## Pd2GeO6, neutral missing O atom (v(O)) (next to 2 Ge and 1 Pd) in a sheet, supercell size: 27 atoms
hybrid DFT (HSE06) results
remark: doubtful
ionization potential: 7.80 eV

## Zn4BeS5(100) surface (I-4m2), 5.6-Å-thick slab
hybrid DFT (HSE06) results
ionization potential: 6.61 eV

## ordered Ga1.5Al0.5NP(11-20) surface (R3m), 3.5-Å-thick slab
DFT (r2SCAN) results
ionization potential: 5.99 eV

## titanium(II) bromide (TiBr2) (C2/m), freestanding sheet, 3-layer stack
rVV10 results
ionization potential: 4.48 eV

## cadmium monoxide (CdO) (P63/mmc), (0001) face, 9.5-Å-thick slab
DFT (LDA) results
ionization potential: 5.67 eV

## Cu2SiTe3(100) surface (Imm2), 4.2-Å-thick slab
vdW-DF3-opt1 results
ionization potential: 4.77 eV

## germanium diarsenide (GeAs2), neutral missing As atom (v(As)) (site 4 of 4) in a sheet, supercell size: 48 atoms
DFT (LDA) results
ionization potential: 5.08 eV

## Al2InNP2(100) surface (I-4m2), 7.5-Å-thick slab
TASK results
ionization potential: 4.88 eV